Computed values

When ScCu<sub>2</sub>GeSi (P4/nmm) (substrate: Fe(001)) is calculated with DFT (r2SCAN), the in-plane strain for the best simple epitaxial match to the iron (001) substrate is 5.6 %, the in-plane strain for the best match to the Fe(001) substrate without symmetry breaking is 5.6 %, the epitaxial strain on Fe(001) (best simple symmetry-preserving lattice match) is 5.6 % and the MCIA on the iron (001) substrate for mismatch up to 2% is 74 Å².